First-principles data

compound; system; functional; remark; energy of the transition state relative to the neutral passivated site alone and an electron at the conduction edge of Si0.75Ge0.25 [eV]
dangling bond on a Si atom with two Si-Ge bonds and one Si-O bond near the interface of a HfO2/SiO2 gate stack on Si0.75Ge0.25(001) pseudomorphically strained to Si; 0.4 Å into the Si0.75Ge0.25 from interface 4, the lower (001) face of Si0.75Ge0.25 against SiO2, total charge -1, reaction: Si-H → H in one of that atom's back bonds; HISS; "one path at one site in one model; the same calculation in HSE06 missed its lab check"; 2.56